[PBEsol on HSE06 geometries] corundum (alumina), complex formed by aluminum-site gallium and an oxygen vacancy defect, charge -1, spin 1/2, about C1 symmetry, nucleus: O with 4 Al at 1.83 to 2.00 Å, 2.9 Å from the atom with the most spin: ¹⁷O A_iso = -37.3 MHz, A_dip(¹⁷O) (A∥ = A_iso + 2A_dip) = -3.77 MHz, oxygen-17 quadrupole coupling constant (QCC) = 2.08 MHz, Voronoi spin population of the atom = 0.031 electrons
[DD-PBE0 on HSE06 geometries] alpha-quartz SiO2 [P3221], Mg on Si's site next to S on O's site, charge -1, spin 1/2, about C1 symmetry, nucleus: O with 1 Si at 1.57 Å and 1 Mg at 1.89 Å, 2.67 Å from the atom with the most spin: ¹⁷O A_iso = -48.9 MHz, A_dip(¹⁷O) (A∥ = A_iso + 2A_dip) = -14.6 MHz, oxygen-17 quadrupole coupling constant (QCC) = -2.51 MHz, Voronoi spin population of the atom = 0.087 electrons
[DD-PBE0 on HSE06 geometries] beta-gallium oxide [C2/m], complex formed by gallium-site magnesium and gallium-site magnesium, charge +1, spin 3/2, on the Ga site with 6 O at a mean 2.00 Å and the Ga site with 6 O at a mean 2.00 Å, about C1 symmetry, nucleus: O with 2 Ga at 1.91 to 2.12 Å and 1 Mg at 2.15 Å, with the most spin: ¹⁷O A_iso = -17.7 MHz, A_dip(¹⁷O) (A∥ = A_iso + 2A_dip) = -43.8 MHz, oxygen-17 quadrupole coupling constant (QCC) = -14.5 MHz, Voronoi spin population of the atom = 0.894 electrons
[DD-PBE0 on HSE06 geometries] rocksalt magnesium oxide, complex formed by magnesium-site boron and magnesium-site lithium, charge -1, spin 1/2, about Cs symmetry, nucleus: O with 5 Mg at 1.96 to 2.05 Å, 2.75 Å from the atom with the most spin: ¹⁷O A_iso = -44.7 MHz, A_dip(¹⁷O) (A∥ = A_iso + 2A_dip) = -4.86 MHz, oxygen-17 quadrupole coupling constant (QCC) = 1.63 MHz, Voronoi spin population of the atom = 0.043 electrons
[HSE06 hybrid DFT] cubic indium oxide, complex formed by indium-site tungsten and an indium vacancy defect, charge +1, spin 1/2, on the In site with 6 O at a mean 2.18 Å and the In site with 6 O at a mean 2.19 Å, about C1 symmetry, nucleus: O with 4 In at 2.16 to 2.22 Å, 2.66 Å from the atom with the most spin (remark: this charge is never the stable one): ¹⁷O A_iso = -6.91 MHz, A_dip(¹⁷O) (A∥ = A_iso + 2A_dip) = -10.4 MHz, Voronoi spin population of the atom = 0.056 electrons, net s-electron spin within the atom's projector augmented-wave sphere = 0.001 electrons, site-projected net spin of p character (PAW sphere) = 0.052 electrons
[DD-PBE0 on HSE06 geometries] monoclinic ZrO2 [P21/c], Ti on Zr's site next to a vacancy of O, charge 0, spin 1, on the O site with 3 Zr at a mean 2.09 Å, about C1 symmetry, nucleus: O with 2 Zr at 2.03 to 2.09 Å and 1 Ti at 2.04 Å, 2.04 Å from the atom with the most spin: ¹⁷O A_iso = 2.50 MHz, A_dip(¹⁷O) (A∥ = A_iso + 2A_dip) = -1.52 MHz, oxygen-17 quadrupole coupling constant (QCC) = 1.11 MHz, Voronoi spin population of the atom = 0.031 electrons
[r²SCAN on HSE06 geometries] monoclinic HfO2 [P21/c], Nb on Hf's site next to Zr on Hf's site, charge -1, spin 1, about C1 symmetry, nucleus: O with 3 Hf at 2.13 to 2.21 Å and 1 Nb at 2.22 Å, 2.22 Å from the atom with the most spin (remark: in a test radical the isotropic part was over 25% off the all-electron value): ¹⁷O A_iso = -1.59 MHz, A_dip(¹⁷O) (A∥ = A_iso + 2A_dip) = -1.71 MHz
[r²SCAN on HSE06 geometries] HfZrO4 [Pc], Ga on Hf's site next to W on Hf's site, polar orthorhombic phase, Hf and Zr in alternate (001) planes, charge -2, spin 3/2, about C1 symmetry, nucleus: O with 1 Zr at 2.11 Å, 1 Hf at 2.12 Å and 1 W at 2.12 Å, 2.12 Å from the atom with the most spin (remark: in a test radical the isotropic part was over 25% off the all-electron value): ¹⁷O A_iso = -2.49 MHz, A_dip(¹⁷O) (A∥ = A_iso + 2A_dip) = 1.39 MHz
[DD-PBE0 on HSE06 geometries] rutile titanium dioxide, titanium-site iridium, charge +3, spin 1, about D2h symmetry, nucleus: O with 3 Ti at 1.94 to 2.00 Å, 4.56 Å from the atom with the most spin, mean of 8 alike (remark: the ground state is unsure): ¹⁷O A_iso = -0.24 MHz, A_dip(¹⁷O) (A∥ = A_iso + 2A_dip) = -0.49 MHz, Voronoi spin population of the atom = 0.005 electrons
[r²SCAN on HSE06 geometries] α-quartz germanium dioxide, complex formed by oxygen-site nitrogen and interstitial hydrogen, charge +1, spin 1/2, about C1 symmetry, nucleus: O with 2 Ge at 1.74 to 1.75 Å, 3.27 Å from the atom with the most spin (remark: in a test radical the isotropic part was over 25% off the all-electron value): ¹⁷O A_iso = -4.24 MHz, A_dip(¹⁷O) (A∥ = A_iso + 2A_dip) = -1.97 MHz
[DD-PBE0 on HSE06 geometries] hafnon (hafnium silicate), complex formed by antisite silicon on the hafnium sublattice and interstitial hydrogen, charge 0, spin 1/2, about C1 symmetry, nucleus: O with 2 Si at 1.66 to 1.70 Å and 1 Hf at 2.35 Å, 1.7 Å from the atom with the most spin (remark: this charge is never the stable one): ¹⁷O A_iso = -66.1 MHz, A_dip(¹⁷O) (A∥ = A_iso + 2A_dip) = -7.80 MHz, oxygen-17 quadrupole coupling constant (QCC) = -4.98 MHz, Voronoi spin population of the atom = 0.048 electrons
[DD-PBE0 on HSE06 geometries] wurtzite zinc oxide [P6₃mc], complex formed by zinc-site silver and zinc-site magnesium, charge +1, spin 1, about C1 symmetry, nucleus: O with 1 Mg at 1.93 Å, 2 Zn at 1.98 to 2.00 Å and 1 Ag at 2.09 Å, 2.09 Å from the atom with the most spin: ¹⁷O A_iso = -9.04 MHz, A_dip(¹⁷O) (A∥ = A_iso + 2A_dip) = -11.7 MHz, Voronoi spin population of the atom = 0.174 electrons
[DD-PBE0 on HSE06 geometries] bixbyite yttrium oxide, complex formed by yttrium-site aluminum and yttrium-site silicon, charge 0, spin 1/2, on the Y site with 6 O at a mean 2.28 Å and the Y site with 6 O at a mean 2.28 Å, about C1 symmetry, nucleus: O with 4 Y at 2.22 to 2.37 Å, 2.37 Å from the atom with the most spin (remark: this charge is never the stable one): ¹⁷O A_iso = -17.1 MHz, A_dip(¹⁷O) (A∥ = A_iso + 2A_dip) = -3.08 MHz, oxygen-17 quadrupole coupling constant (QCC) = -0.96 MHz, Voronoi spin population of the atom = 0.060 electrons
[r²SCAN on HSE06 geometries] tetragonal rutile tin dioxide, tin-site mercury, charge -1, spin 1/2, about C2h symmetry, nucleus: O with 3 Sn at 2.05 to 2.08 Å, 4.69 Å from the atom with the most spin, mean of 2 alike (remark: in a test radical the isotropic part was over 25% off the all-electron value): ¹⁷O A_iso = -11.0 MHz, A_dip(¹⁷O) (A∥ = A_iso + 2A_dip) = -3.51 MHz